First-principles data

compound & space group & theory & result \\
\hline
CsCl-type YTl & Pm$\bar{3}$m, no. 221 & r²SCAN & calculated density 9.00 g/cm^3; signed distance to the hull of all other phases (positive above) 30 meV atom⁻¹; E$_{coh}$ 3.56 eV atom⁻¹; density of states at the Fermi level 0.69 per eV per atom \\
SbC$_{2}$H$_{2}$I$_{3}$ & P4/mmm, no. 123 & r2SCAN+rVV10 & calculated density 4.09 g/cm^3; signed distance to the hull of all other phases (positive above) 474 meV atom⁻¹; E$_{coh}$ 3.20 eV atom⁻¹; density of states at the Fermi level 0.00 per eV per atom \\
intermetallic LaNiBe$_{4}$ & P$\bar{6}$m2, no. 187 & r2SCAN+rVV10 & calculated density 4.92 g/cm^3; signed distance to the hull of all other phases (positive above) 213 meV atom⁻¹; E$_{coh}$ 4.13 eV atom⁻¹; density of states at the Fermi level 0.50 per eV per atom \\
BiSbSe2S & P3m1 & r2SCAN+rVV10 & calculated density 6.27 g/cm^3; signed distance to the hull of all other phases (positive above) 50 meV atom⁻¹; E$_{coh}$ 3.09 eV atom⁻¹ \\
RhPd3H4 & Pm-3m & PBEsol & calculated density 10.64 g/cm^3; density of states at the Fermi level 0.47 per eV per atom \\
Pd$_{2}$BiTe (palladium bismuth telluride) & P$\bar{6}$m2, no. 187 & r²SCAN & calculated density 10.28 g/cm^3; signed distance to the hull of all other phases (positive above) -1 meV atom⁻¹; E$_{coh}$ 3.54 eV atom⁻¹; density of states at the Fermi level 0.47 per eV per atom \\
Ba$_{3}$GeTeF$_{5}$ & P$\bar{3}$m1, no. 164 & r2SCAN+rVV10 & calculated density 5.05 g/cm^3; signed distance to the hull of all other phases (positive above) 90 meV atom⁻¹; E$_{coh}$ 5.07 eV atom⁻¹; density of states at the Fermi level 0.05 per eV per atom \\
TlZn$_{2}$SbTe$_{4}$ & P$\bar{3}$m1, no. 164 & r2SCAN+rVV10 & calculated density 6.40 g/cm^3; signed distance to the hull of all other phases (positive above) 69 meV atom⁻¹; E$_{coh}$ 2.64 eV atom⁻¹ \\